Formula	Space group	System	Method	Remark	Result	expt.
CrB-type TiB	-	-	revTPSS	-	DOS near EF (about ±0.2 eV) 0.518 states/eV per atom; average electron speed at the Fermi level 3.841 10⁵ m/s	-
CaRh2TlSi	I4mm	at 5 GPa	DFT-HSE06	-	minimum optical phonon frequency ω_min at the Γ point (imaginary modes negative) 111.1 cm^-1	-
hexagonal Sr2PdAgP2	P-6m2	-	PET-OMat-S (machine-learned potential)	-	minimum optical phonon frequency ω_min at the Γ point (imaginary modes negative) 67.78 cm^-1	-
alpha-Li2O	-	-	RPA@r2SCAN	doubtful: it includes the strain energy of another functional's geometry	enthalpy of formation -2.05 eV per atom	formation enthalpy -142.4 kcal/mol (fluorite type, 298 K)
rhombohedral Bi2Se3	-	-1.5% uniaxial strain parallel to [0001]	HSEsol	-	theoretical Eg (direct) 0.642 eV	unstrained Bi2Se3 (R-3m): band gap 0.3 eV (298 K)
Ge5S3Se2	Immm	-	MACE-MPA-0 (machine-learned potential)	-	volume 21.3 Å³ per atom	-
monoclinic Y4SiGe3O14	Pm	-	DFT (LDA)	doubtful: it includes the strain energy of another functional's geometry	alloy formation enthalpy from the P21/m parent compounds Y2Si2O7 and Y2Ge2O7 1.611 meV atom⁻¹	-
cubic ZrCoBi	F-43m	-	RS-DDH	-	theoretical band gap 1.24 eV	-
monoclinic YAgSe2	C2	-	PET-OMAD-S (machine-learned potential)	-	volume 24.0 Å³ per atom	-
monoclinic SrCd5Se6	C2/m	-	DFT-r2SCAN	doubtful	directionally averaged hole effective mass (harmonic mean) 0.473 m_e	-
rhombohedral BaMoF6	R-3m	-	DFT-PBEsol	-	enthalpy of formation -3.01 eV per atom	-
Sc2O	P63mc	-	optB86b-vdW	-	theoretical band gap 0.00 eV	-
rhombohedral MgLa2SiO6	R-3	-	SCAN0	-	theoretical band gap 6.55 eV	-
SnC7	P-43m	-	RPA@r2SCAN	-	ΔH_mix from the Fd-3m end members C and Sn 1300 meV atom⁻¹	-
cubic Mg2AuAg	Fm-3m	relaxed from Fm-3m	DFT-HSE06	doubtful: it includes the strain energy of another functional's geometry	enthalpy of formation -0.43 eV per atom	-
cubic In4Sb3Bi	P-43m	ε_biax = +4.5% in the (001) plane, all other strains zero	DFT-PBEsol	-	strain energy per atom 35.61 meV atom⁻¹; avg. in-plane stress (+ = tension) 3.258 GPa	-